Computed values

monoclinic hafnium oxide, Si_Hf–C_O center, charge +4, at a 3-fold site of O, C1 symmetry | r²SCAN | ⟨d(C–O)⟩ over 2 O neighbors of the defect C 1.279 Å | ⟨d(Si–O)⟩ over 2 O neighbors of the defect Si 1.726 Å | net μ_spin 0 μ_B
α-alumina, V_O–C_Al center, charge +1, C1 symmetry | PBEsol at r²SCAN's lattice | ⟨d(C–O)⟩ over 2 O neighbors of the defect C 1.336 Å
α-quartz silica (P3_221, trigonal), Li_i–C_Si center, charge 0, C1 symmetry | r²SCAN | ⟨d(C–O)⟩ over 2 O neighbors of the defect C 1.346 Å | net μ_spin 1 μ_B
bixbyite indium oxide (Ia-3, cubic), C_O–C_O center, charge +4, C1 symmetry | RPBE at r²SCAN's lattice (remark: further local modes may be missing) | mean C–O bond length (2 bonds, defect C atom nearest to O) 1.346 Å | carbon–carbon bond distance in the defect centre 1.387 Å